First-principles data

compound; symmetry; system; method; ΔM_tot per vacancy [μB]
hexagonal zirconium cobalt germanide ZrCoGe; P6̄2m; neutral missing Co atom (VCo); r2SCAN; 0.82